Calculated properties

Formula, Space group, Case, Method, Remark, Result
rhombohedral MgNi₂AsO₆, R3, "Pd-on-Ni substitution (PdNi) (site 2 of 2), substituted fraction x = 1/8", GGA-PBEsol, -, D(E) averaged from about 0.4 eV below to about 0.4 eV above EF 0.232 states/eV per atom; spin polarization P close to the Fermi level 49.69 %; cell spin magnetic moment 11.99 μ_B; largest single-site spin moment (m_max) 1.386 μ_B
Ga3AlSb4, C2221, -, HSE, -, computed max. energy gap near EF 1.016 eV; computed E_LUMO − E_HOMO 1.016 eV
hexagonal BiSeBr, P6₃mc, "freestanding sheet, 4-layer slab", rev-vdW-DF2, doubtful, electron affinity (EA) 6.17 eV
orthorhombic GaAl₅P₃Sb₃, Pmm2, "N-on-P substitution (NP) (site 2 of 2), substituted fraction x = 1/6", r2SCAN+rVV10, doubtful: it includes the strain energy of another functional's geometry, ΔE_sub 0.16 eV
monoclinic TiWAl₆, C2/m, "Zr-on-Ti substitution (ZrTi), substituted fraction x = 1/6", GGA-PBEsol, -, D(E) averaged from about 0.4 eV below to about 0.4 eV above EF 0.310 states/eV per atom
BaIn3Bi, I4mm, "(100) surface, 7.3 Å film", HISS, "doubtful: the cells may differ in a second way, such as a distortion that only some of them made, so their differences needn't come from the stated change", D(E) averaged from about 0.2 eV below to about 0.2 eV above EF 0.369 states/eV per atom
ZrCu7Al5, C2, "neutral Al vacancy (next to 6 Al, 7 Cu and 1 Zr), 26-atom cell", r²SCAN, -, mean outward NN displacement Δr around the defect -0.006 angstrom; maximum host-atom displacement 0.116 angstrom
tetragonal Cr₂PtRh₅, P4/mmm, far configuration, r2SCAN-L, doubtful: it includes the strain energy of another functional's geometry, pair interaction energy E_int (negative values indicate attraction) 0.018 eV